DFT results

compound  case  method  remark  vertical PL energy, conduction band electron captured by the defect at q = +2 [eV]
m-hafnium oxide  complex formed by W replacing Hf and a Hf-site vacancy (W_Hf–V_Hf), μ_tot(q = +2) = 2 μB, μ_tot(q = +1) = 1 μB  r2SCAN meta-GGA  the same atoms are lower as another defect; the pair isn't bound at some charges; such energies were too low in their lab check  2.99